Computed values

formula, case, method, remark, barrier height to the tetragonal (t) phase [meV per formula unit]
Pca21-phase HfO₂ doped with 12.5% La and 6.25% Ce (cation-site basis) and containing 3.12% compensating O vacancies (O-site basis), "zero external stress, single Hf₂₆La₄Ce₂O₆₂ SQS cell, concerted ferroelectric switching via tetragonal geometry", r²SCAN+rVV10, not checked against measurements; the polar phase is strongly distorted; the tetragonal structure is distorted; the reversed state isn't stable, 20.3
Pca21-phase HfO₂ doped with 12.5% Gd and 6.25% Ce (cation-site basis) and containing 3.12% compensating O vacancies (O-site basis), "zero external stress, single Hf₂₆Gd₄Ce₂O₆₂ SQS cell, concerted ferroelectric switching via tetragonal geometry", HSE06 on r²SCAN+rVV10 geometries, not checked against measurements; the polar phase is strongly distorted; the tetragonal structure is distorted; the reversed state isn't stable, 13.8
"polar orthorhombic (Pca21) ZrO2 with Y on 12.5% of the cation sites and compensating vacancies on 3.12% of the O sites, with the dopants clustered on neighbouring sites", "stress-free, Zr28Y4O62 cell, uniform polarization reversal through the tetragonal structure", HSE06 on r²SCAN+rVV10 geometries, not checked against measurements; the polar phase is strongly distorted; the reversed state isn't stable, 15.3
polar orthorhombic (Pca21) Hf0.5Zr0.5O2 with Y on 18.8% of the cation sites and compensating vacancies on 4.69% of the O sites, "stress-free, one quasi-random Hf13Zr13Y6O61 cell, uniform polarization reversal through the tetragonal structure", r²SCAN+rVV10, not checked against measurements; the polar phase is strongly distorted; a more distorted form of the stress-free polar phase is lower; the tetragonal structure is distorted; the reversed state isn't stable, 4.5
polar orthorhombic (Pca21) Hf0.5Zr0.5O2 with Mn on 9.38% of the cation sites and compensating vacancies on 4.69% of the O sites, "stress-free, one quasi-random Zr15Hf14Mn3O61 cell, uniform polarization reversal through the tetragonal structure", HSE06 on r²SCAN+rVV10 geometries, not checked against measurements; the tetragonal structure is distorted; the reversed state isn't stable, 10.2
polar Pca2₁ ZrO₂ containing Sr on 9.38% of cation sites together with compensating O-site vacancies on 4.69% of O sites, "zero external stress, single Zr₂₉Sr₃O₆₁ SQS cell, concerted ferroelectric switching via tetragonal geometry", HSE06 on r²SCAN+rVV10 geometries, not checked against measurements; the tetragonal structure is distorted; the reversed state isn't stable, 16.7
polar Pca2₁ Hf₀.₅Zr₀.₅O₂ containing Be on 9.38% of cation sites together with compensating O-site vacancies on 4.69% of O sites, "zero external stress, single Zr₁₅Hf₁₄Be₃O₆₁ SQS cell, concerted ferroelectric switching via tetragonal geometry", r²SCAN+rVV10, not checked against measurements; the tetragonal structure is distorted; the reversed state isn't stable, 55.9
"polar orthorhombic (Pca21) Hf0.5Zr0.5O2 with La on 6.25% of the cation sites, Ga on 6.25% of the cation sites and compensating vacancies on 3.12% of the O sites", "stress-free, one quasi-random Hf14Zr14La2Ga2O62 cell, uniform polarization reversal through the tetragonal structure", r²SCAN+rVV10, not checked against measurements; the tetragonal structure is distorted; the reversed state isn't stable, 25.0
polar Pca2₁ HfO₂ containing Cd on 9.38% of cation sites together with compensating O-site vacancies on 4.69% of O sites, "zero external stress, single Hf₂₉Cd₃O₆₁ SQS cell, concerted ferroelectric switching via tetragonal geometry", HSE06 on r²SCAN+rVV10 geometries, not checked against measurements; the tetragonal structure is distorted; the reversed state isn't stable, 20.9
polar Pca2₁ ZrO₂ containing Ba on 3.12% of cation sites together with compensating O-site vacancies on 1.56% of O sites, "biaxially strained (-3%) (111) film, single Zr₃₁BaO₆₃ SQS, coherent polarization reversal through the tetragonal structure", r²SCAN+rVV10, not checked against measurements; the tetragonal structure is distorted; the reversed state isn't stable, 20.9
polar orthorhombic (Pca21) HfO2 with Sm on 12.5% of the cation sites and compensating vacancies on 3.12% of the O sites, "stress-free, one quasi-random Hf28Sm4O62 cell, uniform polarization reversal through the tetragonal structure", r²SCAN+rVV10, not checked against measurements; the tetragonal structure is distorted; the reversed state isn't stable, 53.7
Pca21-phase HfO₂ doped with 12.5% Y and 6.25% Si (cation-site basis) and containing 3.12% compensating O vacancies (O-site basis), "zero external stress, single Hf₂₆Y₄Si₂O₆₂ SQS cell, concerted ferroelectric switching via tetragonal geometry", HSE06 on r²SCAN+rVV10 geometries, not checked against measurements; the polar phase is strongly distorted; the tetragonal structure is distorted; the reversed state isn't stable, 9.2